Computed values

Measurements on TaN (hexagonal, P-62m) find a cohesive energy of 7.8 eV per atom (atomization enthalpy at 298 K, thermochemical cycle). Measurements on TaN (ε, hexagonal, P-62m) find a density of 13800 kg/m³.
Task: estimate the r²SCAN result for TaN (space group P-6).
Answer: crystallographic density Dx 14.65 g/cm3, E_compound − E_competing phases 29 meV/atom, cohesive energy Ec 7.70 eV/atom and D(EF) 0.06 per eV per atom

Q: What does r²SCAN give for Ta2Nb3Re5 (space group P4/mmm)?
A: The crystallographic density Dx is 16.10 g/cm3, the E_compound − E_competing phases is 1 meV/atom, the cohesive energy Ec is 7.71 eV/atom and the D(EF) is 0.22 per eV per atom.

Q: What does r²SCAN give for Ca2As2O7 (space group Pnma)?
A: The crystallographic density Dx is 3.62 g/cm3, the E_compound − E_competing phases is 18 meV/atom and the cohesive energy Ec is 4.97 eV/atom.

Task: estimate the r²SCAN result for Ba2GaSbO6 (space group Fm-3m).
Answer: crystallographic density Dx 7.13 g/cm3, E_compound − E_competing phases -7 meV/atom and cohesive energy Ec 5.07 eV/atom

Q: What does r2SCAN+rVV10 give for Y3RhC4 (space group C2/m)?
A: The crystallographic density Dx is 5.76 g/cm3, the E_compound − E_competing phases is 111 meV/atom, the cohesive energy Ec is 6.64 eV/atom and the D(EF) is 0.26 per eV per atom.

Task: estimate the r²SCAN result for Na2HgGeO4 (space group Pc).
Answer: crystallographic density Dx 5.36 g/cm3, E_compound − E_competing phases 32 meV/atom and cohesive energy Ec 3.76 eV/atom

Q: What does GGA-PBEsol give for Ni2RhSi6 (space group Immm)?
A: The crystallographic density Dx is 5.29 g/cm3, the E_compound − E_competing phases is -16 meV/atom and the D(EF) is 0.14 per eV per atom.

Task: estimate the r²SCAN result for Ca3In2P4 (space group Pnnm).
Answer: crystallographic density Dx 3.65 g/cm3, E_compound − E_competing phases -11 meV/atom and cohesive energy Ec 3.76 eV/atom

Task: estimate the r2SCAN+rVV10 result for DyY3S6 (space group P21/m).
Answer: crystallographic density Dx 4.50 g/cm3 and E_compound − E_competing phases 14 meV/atom

Q: What does r2SCAN+rVV10 give for TlGeAsO6 (space group P2/m)?
A: The crystallographic density Dx is 7.52 g/cm3, the E_compound − E_competing phases is 6 meV/atom and the cohesive energy Ec is 4.36 eV/atom.

Task: estimate the r²SCAN result for Ti2GaSi3 (space group Pmma).
Answer: crystallographic density Dx 4.73 g/cm3, E_compound − E_competing phases 44 meV/atom, cohesive energy Ec 4.86 eV/atom and D(EF) 0.36 per eV per atom

Q: What does r²SCAN give for Sc2Mo3O12 (space group R-3c)?
A: The crystallographic density Dx is 2.91 g/cm3, the E_compound − E_competing phases is -65 meV/atom and the cohesive energy Ec is 6.12 eV/atom.

Q: What does r²SCAN give for CdZnSeS (space group R3m)?
A: The crystallographic density Dx is 5.01 g/cm3, the E_compound − E_competing phases is 86 meV/atom and the cohesive energy Ec is 2.79 eV/atom.

Task: estimate the r2SCAN+rVV10 result for Sr4AcAsSe4 (space group I4/mmm).
Answer: crystallographic density Dx 5.18 g/cm3, E_compound − E_competing phases 14 meV/atom and cohesive energy Ec 4.80 eV/atom

Task: estimate the r²SCAN result for Pb2AlNbO6 (space group Fm-3m).
Answer: crystallographic density Dx 8.66 g/cm3, E_compound − E_competing phases 40 meV/atom and cohesive energy Ec 5.61 eV/atom

Q: What does r2SCAN+rVV10 give for AgVP2S6 (space group P2/c)?
A: The crystallographic density Dx is 3.35 g/cm3, the E_compound − E_competing phases is -16 meV/atom and the cohesive energy Ec is 3.90 eV/atom.

Task: estimate the r²SCAN result for Cu5Ge2 (space group R-3m).
Answer: crystallographic density Dx 8.11 g/cm3, E_compound − E_competing phases 112 meV/atom, cohesive energy Ec 3.78 eV/atom and D(EF) 0.35 per eV per atom

Task: estimate the r2SCAN+D4 result for V2W3O14 (space group R-3m).
Answer: crystallographic density Dx 5.53 g/cm3 and E_compound − E_competing phases 50 meV/atom

Q: What does r²SCAN give for RbAgHfTe2S (space group P21/m)?
A: The crystallographic density Dx is 6.21 g/cm3, the E_compound − E_competing phases is -1 meV/atom and the cohesive energy Ec is 4.04 eV/atom.

Q: What does r²SCAN give for ZrZnSb2 (space group Pmmn)?
A: The crystallographic density Dx is 7.42 g/cm3, the E_compound − E_competing phases is 7 meV/atom, the cohesive energy Ec is 3.54 eV/atom and the D(EF) is 0.38 per eV per atom.

Task: estimate the r2SCAN+U result for Y2HgMn4Te4O24 (space group P1).
Answer: crystallographic density Dx 5.69 g/cm3 and E_compound − E_competing phases 1 meV/atom

Task: estimate the r2SCAN+rVV10 result for GeSiS3 (space group P21/c).
Answer: crystallographic density Dx 2.82 g/cm3, E_compound − E_competing phases 26 meV/atom and cohesive energy Ec 4.17 eV/atom

Task: estimate the r²SCAN result for ErBeAl (space group P63mc).
Answer: crystallographic density Dx 6.13 g/cm3, E_compound − E_competing phases 74 meV/atom and D(EF) 0.14 per eV per atom

Task: estimate the r²SCAN result for In2GaN3 (space group Cc).
Answer: crystallographic density Dx 6.72 g/cm3, E_compound − E_competing phases 36 meV/atom and cohesive energy Ec 3.92 eV/atom